{"compound": "gaseous Co(OH2)", "system": "name: aquacobalt", "method": "ωB97M-V//ωB97X-D3(BJ)", "remark": "not checked against measurements", "adiabatic electron affinity (the anion is in loosely held pieces) [eV]": 0.76}
{"compound": "V_O + 2 F near the a-Al2O3/a-InGaZnO4 interface", "system": "2.0 Å into the a-Al2O3 from interface 2", "method": "HISS", "remark": "one site in one model; shallow levels aren't counted", "stable charge across the gap of amorphous InGaZnO4 [e]": 0.00}
{"compound": "the gas-phase dissociation FeCp(SiH3)(CO)2⁻ → Fe(SiH3)(CO)2⁻ + Cp", "method": "ωB97M-V//ωB97X-D3(BJ)", "remark": "not checked against measurements; the double hybrid and the other functionals disagree; spin-contaminated", "dissociation energy at 0 K [eV]": 2.79}
{"compound": "Ge (germanium)", "space_group": "Fd-3m, cubic", "system": "substitutional B on the Ge site at the 90° Shockley partial dislocation, Burgers vector 1/6⟨112⟩, line along ⟨110⟩, glide plane (111), core structure: glide set, with the double-period reconstruction, one defect per 16.1 Å of line", "method": "r²SCAN", "distance from B to its nearest atom (at the core, charge -1) [Å]": 2.09, "Löwdin charge of B (at the core, charge -1) [e]": -0.62, "distance of its best site from the core's centre (charge -1) [Å]": 4.5, "excess Voronoi volume of its best site in the clean core (charge -1) [%]": -5.8}
{"compound": "the reaction cyclo[CH(SiCl2)CHCHCHCH]* → (Cp)* + SiCl2* on Ni/Si-terminated NiSi(111)", "method": "r2SCAN+rVV10//rev-vdW-DF2", "remark": "not checked against measurements", "reaction energy (each species adsorbed separately) [eV]": -0.24}
{"compound": "otherwise unpassivated Si(001)-(2×1)", "system": "reaction H* + H* → H2(g) (recombinative desorption) at neighbouring atoms of two dimers in one row (Ge-H and Ge-H), 2.36 nm² supercell", "method": "HSE06-D3(BJ)//r2SCAN+rVV10", "remark": "r2SCAN+rVV10 missed its lab check on barriers; a state with two lone dangling bonds may have a lower, spin-polarized form", "activation barrier [eV]": 1.71, "reverse barrier (from the adsorbed products) [eV]": 0.67}
{"compound": "CH3CCH3* dissociation to CH3CCH2* + H* at the (110) surface of tungsten", "method": "r2SCAN+rVV10//rev-vdW-DF2", "remark": "not checked against measurements", "reaction energy (each species adsorbed separately) [eV]": -1.30}
{"compound": "NH2/NH-terminated amorphous Si3N4 (4.3 NH2/nm², 4.3 NH/nm²)", "system": "reaction N-H* + HfI4 → N-HfI3* + HI, 1.16 nm² surface unit cell, gas-phase pressure of 10 Pa", "method": "transition-state theory on r2SCAN+rVV10", "remark": "this method missed its lab check on sticking probabilities; its edge-sharing tetrahedra may be unusually reactive; one patch of a glass that a learned potential made; the slab has a lower form", "log10 of the reaction probability per collision (250 °C)": 0.0}
{"compound": "diamond cubic silicon", "system": "Ru interstitial, charge 0, spin 1, about Td symmetry, nucleus: Ru with 10 Si at 2.43 to 2.74 Å, part of the defect and with the most spin", "method": "r2SCAN on HSE06 geometries", "remark": "not checked against measurements", "quadrupole coupling eQVzz/h of ¹⁰¹Ru [MHz]": 0.00}
{"compound": "SiOCH, modeled as methylated amorphous SiO2 with 2.8 Si-CH3 and 1.4 OH per nm²", "system": "acetylacetone (enol) adsorbed, 1.45 nm² surface unit cell, gas-phase pressure of 10 Pa", "method": "transition-state theory on HSE06-D3(BJ)//r2SCAN+rVV10", "remark": "not checked against measurements; one patch of a glass that a learned potential made; the slab may have a lower form", "log10 of the equilibrium fractional coverage by the intact molecule, ignoring reactions (250 °C)": -5.6}
{"compound": "electron-impact fragmentation of COBr gas into the cation CBr⁺ and the atomic anion O⁻", "method": "r2SCAN-D4//ωB97X-D3(BJ)", "remark": "not checked against measurements", "thermochemical threshold energy at 0 K [eV]": 15.11}
{"compound": "β-gallium oxide", "space_group": "C2/m, monoclinic", "system": "V_O, four-coordinate oxygen site, q = +2, without phonon-carrier scattering, orientational average", "method": "PBEsol (partly with r2SCAN force constants) + T-matrix and Boltzmann transport", "remark": "the same calculation in r2SCAN missed its lab check on dopants that give free carriers; the defect's scattering is probably a little low; a lower structure may have been missed; this charge state may not be the stable one", "lattice thermal conductivity at 300 K (1e17 defects/cm³) [W/(m K)]": 17.0, "lattice thermal conductivity at 300 K (1e18 defects/cm³) [W/(m K)]": 16.9, "lattice thermal conductivity at 300 K (1e19 defects/cm³) [W/(m K)]": 16.5, "lattice thermal conductivity at 300 K (1e20 defects/cm³) [W/(m K)]": 13.9, "lattice thermal conductivity at 300 K (1e21 defects/cm³) [W/(m K)]": 7.71}
{"compound": "gaseous ScCl3(CO)", "method": "PBE0-D3(BJ)", "Sc-Cl distance (centre to ligand) [Å]": 2.283, "Sc-C distance (centre to ligand) [Å]": 2.412, "intrinsic atomic orbital charge on the central Sc [e]": 1.19, "Bader charge on the central Sc [e]": 1.99}
{"compound": "gaseous Ni(CO)3(py)⁻", "system": "doublet, anion of: tricarbonyl(pyridine)nickel", "method": "ωB97X-D3(BJ)", "Hirshfeld charge on the Ni atom [e]": -0.06, "least positive Hirshfeld charge on one carbonyl ligand [e]": -0.11, "most positive Hirshfeld charge on one carbonyl ligand [e]": -0.10, "Hirshfeld charge on the pyridine ligand [e]": -0.63, "Hirshfeld spin population on the Ni atom": 0.03, "lowest Hirshfeld spin population on one carbonyl ligand": -0.01}
{"compound": "bare Mo(110)", "system": "surface Mo atom (bonded to 10 Mo, and to 3 C of the adsorbate; 0.1 Å above the adsorbate-free surface's top heavy atom) beside intact adsorbed acetylacetone (enol), coverage 0.89 per nm²", "method": "PBEsol ΔSCF on r2SCAN+rVV10 geometries", "remark": "its lab check passed, but had no case like this", "core-level Mo 3d5/2 binding energy (from the Fermi level, calibrated to one measured line) [eV]": 227.79, "core-level Mo 3d5/2 binding-energy shift (relative to the substrate's own line) [eV]": -0.10}
{"compound": "gas-phase dissociation nBu → nPr + CH2", "system": "parent molecule: butyl radical", "method": "PBE0-D3(BJ)//ωB97X-D3(BJ)", "remark": "not checked against measurements", "bond dissociation energy at 0 K [eV]": 4.15}
{"compound": "4H-silicon carbide", "space_group": "P6_3mc, hexagonal", "system": "C self-interstitial adjacent to the C self-interstitial, 4H polytype, charge 0, Cs symmetry, local vibrational mode: the 3rd highest of 7, mainly a stretch of C-C", "method": "HSE06 at r2SCAN's lattice", "harmonic wavenumber [cm-1]": 1349}
{"compound": "gaseous YCl3(OMe2)", "system": "name: trichloro(dimethyl ether)yttrium", "method": "ωB97X-D3(BJ)", "Y-Cl distance (center to ligand) [Å]": 2.460, "Y-O distance [Å]": 2.286, "smallest Cl-Y-Cl angle [degrees]": 117, "largest Cl-Y-Cl angle [degrees]": 121, "smallest Cl-Y-O angle [degrees]": 92, "largest Cl-Y-O angle [degrees]": 100}
{"compound": "TaSi2", "space_group": "P6222", "system": "W migration by the vacancy mechanism, on Ta's site, paired with a vacancy of Ta", "method": "PBEsol on r2SCAN geometries", "remark": "not checked against measurements; a lower path may be missing; activation energies built on it missed their lab check", "migration barrier (in all three dimensions) [eV]": 5.80, "top of the highest hop in which the guest moves (above the lowest guest-vacancy pair) [eV]": 5.75}
{"compound": "aqueous reaction [BF(OH)2-OH]⁻ + HF (B-O bond cleavage)", "system": "3 additional explicit water molecules, 1 M etchant, dissociative pathway", "method": "ωB97M-V/SMD//B3LYP-D4", "remark": "this method missed its lab check", "Gibbs energy barrier at 25 °C (largest rise from the reactants or any minimum reached first) [kJ/mol]": 31.8, "log10 of the Eyring rate per bond in s⁻¹ (25 °C, 1 mol/L of etchant)": 7.2}
{"compound": "*HCOOH + *O → *HCOO + *OH on Ru(10-11)", "method": "harmonic transition-state theory on rev-vdW-DF2", "remark": "this method missed its lab check on barriers", "log10 of the forward rate constant in s⁻¹ (200 °C, per site at unit coverages)": 13.0, "log10 of the forward rate constant in s⁻¹ (300 °C, per site at unit coverages)": 13.1, "log10 of the forward rate constant in s⁻¹ (400 °C, per site at unit coverages)": 13.1, "log10 of the backward rate constant in s⁻¹ (300 °C, per site at unit coverages)": 8.1}
{"compound": "alpha-Al2O3", "space_group": "R-3c", "system": "Li on Al's site, in its lowest form at each charge", "method": "DD-r2SCAN", "remark": "not checked against measurements", "relaxation volume (charge -1, Fermi level at the valence band top) [Å³]": 4.0, "relaxation volume (charge -1, Fermi level at the conduction band bottom) [Å³]": -4.0}
{"compound": "bixbyite scandium oxide", "system": "H interstitial, in the q = -1 charge state", "method": "r²SCAN", "remark": "such values missed their lab check, which had only other elements", "initial-state Sc 2p binding-energy shift from the perfect crystal (mean over 3 atoms 2.1 Å from the defect's centre) [eV]": -0.19, "initial-state Sc 2p binding-energy shift from the perfect crystal (one atom 2.3 Å from the defect's centre) [eV]": -0.08, "initial-state Sc 2p binding-energy shift from the perfect crystal (mean over 2 atoms 3.7 Å from the defect's centre) [eV]": -0.25, "initial-state Sc 2p binding-energy shift from the perfect crystal (mean over 3 atoms 4.1 Å from the defect's centre) [eV]": -0.36}
{"compound": "TaO2 → TaO + O (gas phase)", "method": "B2GP-PLYP-D3(BJ)//ωB97X-D3(BJ)", "remark": "not checked against measurements", "bond dissociation energy at 0 K [eV]": 6.86}
{"compound": "HCl adsorbed on Al/Ir-terminated IrAl(110)", "method": "optB88-vdW//rev-vdW-DF2", "remark": "the same calculation in rev-vdW-DF2 missed its lab check on binding energies", "harmonic free energy of adsorption at 10 Pa (200 °C) [eV]": 0.65, "harmonic free energy of adsorption at 10 Pa (300 °C) [eV]": 0.84, "harmonic free energy of adsorption at 10 Pa (400 °C) [eV]": 1.04}
{"compound": "an isolated pair of neutral W and Hg atoms", "system": "lowest electronic state found", "method": "scalar-relativistic r2SCAN", "energy of the next electron configuration found above the lowest (2 Å apart) [eV]": 0.37, "energy of the next electron configuration found above the lowest (2.2 Å apart) [eV]": 0.56, "energy of the next electron configuration found above the lowest (2.8 Å apart) [eV]": 0.68}
{"compound": "InGaZnO4 (amorphous, low density, 4.75 g/cm³)", "system": "Zn atom (bonded to 4 O at 1.89 to 2.19 Å), defect-free, melt-quenched sample 3", "method": "HSE06 on r2SCAN geometries", "remark": "such values missed their lab check; a learned potential made the glass", "quadrupole coupling C_Q of ⁶⁷Zn [MHz]": 38.7}
{"compound": "gas-phase reaction In(nPr)3 → InH(nPr)2 + propene", "method": "PBE0-D3(BJ)", "remark": "not checked against measurements", "reaction enthalpy at 298 K [kJ/mol]": 100.7, "reaction entropy at 298 K and 1 bar [J/(mol K)]": 177}
{"compound": "a-In-Zn-O (cation ratio In:Zn = 1:2)", "system": "O atom (bonded to 2 In and 1 Zn; to 2 In and 2 Zn without the defect; 2.30 Å from the defect) at an O vacancy (charge +2; the missing O was bonded to 4 In; nearest metals In at 2.4 Å, In at 2.4 Å, In at 2.5 Å, In at 2.7 Å and Zn at 3.0 Å)", "method": "HSE06 on r2SCAN geometries", "remark": "such values missed their lab check; a learned potential made the glass; the structure isn't a minimum in HSE06", "quadrupole coupling C_Q of ¹⁷O [MHz]": 3.04}
{"compound": "wz-AlN:In,Gd with 16.7% In and 16.7% Gd as percentages of all cation sites", "system": "cell and ions relaxed to zero stress, one Al32In8Gd8N48 SQS cell, single ferroelectric domain", "method": "DFT-LDA", "remark": "the same calculation in r2SCAN+rVV10 missed its lab check", "piezoelectric constant d33 [pm/V]": 9.4, "piezoelectric constant d31 [pm/V]": -4.3, "piezoelectric constant d15 [pm/V]": -6.0, "piezoelectric constant d33,f of a clamped film (along c) [pm/V]": 5.85}
{"compound": "reaction Ir(C2H4)2(acac)* → Ir(C2H4)(acac)* + C2H4* on Ir(211)", "system": "acac: acetylacetonate", "method": "RPBE//rev-vdW-DF2", "remark": "it probably has a faster way to split; DFT didn't follow the whole path; the top lies below the separated reactants or products", "activation barrier from the adsorbed reactant [eV]": -0.04, "energy of the transition state relative to the gas-phase reactant [eV]": -0.50}
{"compound": "electron-impact fragmentation of BH(OH) gas into the cation B(OH)⁺ and the atomic anion H⁻", "method": "r2SCAN-D4//ωB97X-D3(BJ)", "remark": "not checked against measurements", "thermochemical threshold energy at 0 K [eV]": 11.30}